First-principles data

Fe₂O₅V in No. 15 by r²SCAN+U → mass density 4.90 g/cm3, energy relative to the most stable decomposition products 28 meV/atom
Rb₂CrCl₅·H₂O in No. 62 by r²SCAN+U → mass density 2.81 g/cm3, energy relative to the most stable decomposition products -23 meV/atom
C₅Mo₄Ti₃ in No. 166 by r²SCAN → mass density 7.25 g/cm3, atomization energy per atom 6.82 eV atom⁻¹, D(EF) 0.333 per eV per atom
Fe3IrCd in P4/mmm by r²SCAN → mass density 11.22 g/cm3, energy relative to the most stable decomposition products 169 meV/atom, atomization energy per atom 4.40 eV atom⁻¹, D(EF) 0.47 per eV per atom
HoSnTi₃ in No. 139 by r²SCAN → mass density 5.89 g/cm3, energy relative to the most stable decomposition products 200 meV/atom, D(EF) 0.99 per eV per atom
Ta2Au2Ge in P4/n by r²SCAN → mass density 15.84 g/cm3, energy relative to the most stable decomposition products 84 meV/atom, atomization energy per atom 5.49 eV atom⁻¹, D(EF) 0.40 per eV per atom
AuMg₂Zr in No. 143 by r²SCAN → mass density 6.93 g/cm3, energy relative to the most stable decomposition products 45 meV/atom, atomization energy per atom 3.50 eV atom⁻¹, D(EF) 0.55 per eV per atom
Al₄Fe₇Ga in No. 164 by r²SCAN → mass density 6.27 g/cm3, energy relative to the most stable decomposition products 48 meV/atom, atomization energy per atom 4.33 eV atom⁻¹, D(EF) 0.66 per eV per atom
Fe4Mo3O14 in P42/mcm by r²SCAN+U → mass density 5.24 g/cm3, energy relative to the most stable decomposition products 67 meV/atom
Fe₂Ga₂Te₅ in No. 3 by r²SCAN+rVV10 → mass density 5.82 g/cm3, energy relative to the most stable decomposition products 12 meV/atom, atomization energy per atom 3.40 eV atom⁻¹
Fe₃Si₄Y₂ in No. 72 by r²SCAN → mass density 5.22 g/cm3, atomization energy per atom 5.01 eV atom⁻¹, D(EF) 0.399 per eV per atom
LiN₃Ni₂Sr₃ in No. 66 by r²SCAN → mass density 4.61 g/cm3, energy relative to the most stable decomposition products 13 meV/atom, atomization energy per atom 4.03 eV atom⁻¹
Mn₂SeTe₂ in No. 12 by r²SCAN+rVV10 → mass density 6.16 g/cm3, energy relative to the most stable decomposition products 52 meV/atom, atomization energy per atom 3.49 eV atom⁻¹, D(EF) 0.37 per eV per atom
CrTe in No. 225 by r²SCAN → mass density 6.33 g/cm3, energy relative to the most stable decomposition products 46 meV/atom, atomization energy per atom 3.24 eV atom⁻¹, D(EF) 0.37 per eV per atom
CaCuFSe in No. 129 by r²SCAN → mass density 5.13 g/cm3, energy relative to the most stable decomposition products 11 meV/atom, atomization energy per atom 4.57 eV atom⁻¹
C₃N₅Y in No. 11 by r²SCAN+rVV10 → mass density 2.49 g/cm3, energy relative to the most stable decomposition products 88 meV/atom, atomization energy per atom 6.24 eV atom⁻¹, D(EF) 0.00 per eV per atom
GeIn in No. 2 by r²SCAN → mass density 6.14 g/cm3, atomization energy per atom 3.12 eV atom⁻¹, D(EF) 0.24 per eV per atom
CoS₅Sb₂Sr in No. 14 by r²SCAN → mass density 4.16 g/cm3, energy relative to the most stable decomposition products 61 meV/atom, atomization energy per atom 3.73 eV atom⁻¹
O₅Sn₂Sr in No. 55 by r²SCAN → mass density 6.02 g/cm3, atomization energy per atom 5.05 eV atom⁻¹
C₂CuFeO₆ in No. 2 by r²SCAN+U+rVV10 → mass density 4.22 g/cm3, energy relative to the most stable decomposition products 3 meV/atom
HfS₅Zn₃ in No. 62, spin polarization neglected by r²SCAN+rVV10 → mass density 4.91 g/cm3, atomization energy per atom 4.23 eV atom⁻¹
Pb2TiO5 in Pc by r²SCAN+rVV10 → mass density 8.58 g/cm3, energy relative to the most stable decomposition products 34 meV/atom, atomization energy per atom 5.15 eV atom⁻¹, D(EF) 0.05 per eV per atom
Te₃W₂ in No. 12 by r²SCAN+rVV10 → mass density 9.58 g/cm3, energy relative to the most stable decomposition products 149 meV/atom, atomization energy per atom 4.82 eV atom⁻¹, D(EF) 0.21 per eV per atom
HgGa6GeAs8 in F-43m by r²SCAN+rVV10 → mass density 5.74 g/cm3, energy relative to the most stable decomposition products 63 meV/atom, atomization energy per atom 3.24 eV atom⁻¹, D(EF) 0.07 per eV per atom
CsF₉Zr₂ in No. 121 by r²SCAN+rVV10 → mass density 3.84 g/cm3, atomization energy per atom 5.65 eV atom⁻¹
Pa2CoC2 in I4/mmm by r²SCAN → mass density 11.73 g/cm3, energy relative to the most stable decomposition products -19 meV/atom, atomization energy per atom 7.02 eV atom⁻¹, D(EF) 0.51 per eV per atom
NbSb₂Ta in No. 139 by r²SCAN+rVV10 → mass density 9.47 g/cm3, energy relative to the most stable decomposition products 142 meV/atom, atomization energy per atom 5.33 eV atom⁻¹, D(EF) 0.34 per eV per atom
HfPZn in No. 129 by r²SCAN+rVV10 → mass density 9.24 g/cm3, energy relative to the most stable decomposition products 200 meV/atom, atomization energy per atom 4.74 eV atom⁻¹, D(EF) 0.30 per eV per atom
Te₅Ti₄ in No. 1 by r²SCAN+rVV10 → mass density 6.24 g/cm3, energy relative to the most stable decomposition products 131 meV/atom, atomization energy per atom 4.31 eV atom⁻¹
YTi3Mo2Fe12 in P-62m by r²SCAN → mass density 7.34 g/cm3, energy relative to the most stable decomposition products 106 meV/atom, atomization energy per atom 4.75 eV atom⁻¹, D(EF) 0.63 per eV per atom
Li₆SiTi in No. 129 by r²SCAN → mass density 1.32 g/cm3, energy relative to the most stable decomposition products 95 meV/atom, atomization energy per atom 2.48 eV atom⁻¹, D(EF) 0.48 per eV per atom
AlMo₅O₉ in No. 147 by r²SCAN+U → mass density 6.34 g/cm3, energy relative to the most stable decomposition products 24 meV/atom